First-principles data

Crystal & Symmetry & System & Theory & D(E) averaged from about 0.4 eV below to about 0.4 eV above E$_F$ [states/eV per atom] \\
\hline
Bi$_2$NiTi$_6$ & #157 & neutral nickel interstitial, supercell of 27 atoms & HSEsol & 0.545 \\
Al$_3$RhRu$_3$Ti & #99 & - & TM & 0.536 \\
PdPt$_5$Ge$_2$Si & #8 & neutral platinum vacancy defect (site 2 of 3), supercell of 27 atoms & N12 & 0.252 \\
Ga$_3$Sc$_4$Si & #25 & silicon-site antimony, 1 out of 4 & r²SCAN+SOC & 0.657 \\